{"compound": "YInBr6", "space_group": "C2", "method": "r2SCAN+rVV10", "energy of mixing from InBr3 and YBr3 in the C2/m structure [meV/atom]": 12.41}